Simulation summary

At the PET-OMAD-S (machine-learned potential) level, Zn₄Te₂SSe (No. 38) shows a polycrystalline shear wave velocity of 2.220 km/s and an elastic Debye temperature θ_D of 255.0 K.

At the DFT (LDA) level, Al2In2PAs3 (Amm2) shows a polycrystalline shear wave velocity of 2.780 km/s and an elastic Debye temperature θ_D of 319.2 K.